Simulation summary

Calculations on PbHgDy [F-43m, #216] with DFT (r2SCAN) yield a cell volume per atom of 29 Å³/atom.

Calculations on AlIn6N7 [I4/mmm, #139] with DFT-PBEsol yield a cell volume per atom of 12 Å³/atom.

With r2SCAN0, we obtain for VNbY2O8 [I-4m2, #119] a calculated band gap of 6.1 eV.

With WC, we obtain for K5H4Cl [R-3m] an optical absorption threshold at 10 per micron of 3.585 eV, a R at 589 nm of 7.632 %, an index of refraction n for 589 nm light of 1.763, an extinction coefficient at 589 nm of 0.000, an index of refraction n for 193 nm light of 1.300 and an extinction coefficient at 193 nm of 0.366.